Simulation summary

[WC] Ag3Ir [Pm-3m] (remark: doubtful): DOS near E_F (about ±0.2 eV) = 0.781 states/eV per atom, Fermi-surface average of v_F = 4.270 10⁵ m/s
[r2SCAN+SOC] PtGe [P213]: DOS near E_F (about ±0.2 eV) = 0.291 states/eV per atom
[r2SCAN+SOC] CuAuBa2 [R3m]: DOS near E_F (about ±0.2 eV) = 0.662 states/eV per atom, Fermi-surface average of v_F = 3.404 10⁵ m/s
[DFT-r2SCAN] CuNiIrBa [R3m], -0.8% equibiaxial strain in (0001): DOS near E_F (about ±0.2 eV) = 0.511 states/eV per atom, elastic strain energy = 2.533 meV/atom, average in-plane stress (tensile positive) = -2.470 GPa